DFT results

1. orthorhombic Cs5NaSe3 [Amm2, #38]: G0W0 from r²SCAN, before the exciton one-shot GW bandgap before subtracting the exciton binding energy 3.68 eV
2. trigonal Rb2SeO3 [P-3m1, #164]: G0W0 from r²SCAN, before the exciton one-shot GW bandgap before subtracting the exciton binding energy 7.34 eV
3. rhombohedral YScCl6 [R3, #146]: G0W0 from r²SCAN, before the exciton one-shot GW bandgap before subtracting the exciton binding energy 7.12 eV
4. orthorhombic CsNa2BO3 [Pmmn, #59]: G0W0 from r²SCAN, before the exciton one-shot GW bandgap before subtracting the exciton binding energy 6.64 eV
5. cubic H2SiO2 [P4332, #212]: G0W0 from r²SCAN, before the exciton one-shot GW bandgap before subtracting the exciton binding energy 11.00 eV
6. NASICON Na4Zr2Si3O12: G0W0 from r²SCAN, before the exciton one-shot GW bandgap before subtracting the exciton binding energy 7.29 eV
7. orthorhombic KInBr2 [Pnma, #62]: G0W0 from r²SCAN, before the exciton one-shot GW bandgap before subtracting the exciton binding energy 4.12 eV
8. rhombohedral Cs3BP2 [R-3m, #166]: G0W0 from r²SCAN, before the exciton one-shot GW bandgap before subtracting the exciton binding energy 3.15 eV
9. cubic Cs2NaInH6 [Fm-3m, #225]: G0W0 from r²SCAN, before the exciton one-shot GW bandgap before subtracting the exciton binding energy 3.27 eV
10. trigonal ZrSeS [P3m1, #156]: G0W0 from r²SCAN, before the exciton one-shot GW bandgap before subtracting the exciton binding energy 1.57 eV